G0W0@r²SCAN predicts that Sr2PdO3 in Immm (start: r²SCAN) has a minimum direct band gap E_g (G0W0 on r2SCAN) of 2.56 eV and a difference between the direct and fundamental band gaps (G0W0 from r2SCAN) of 0.39 eV.

HSE06 with spin-orbit coupling where it matters, at 300 K gives AsIn3P2 in Imm2, #44 (carriers: holes) a valence-band DOS effective mass m_d* from HSE06 of 0.52 mₑ.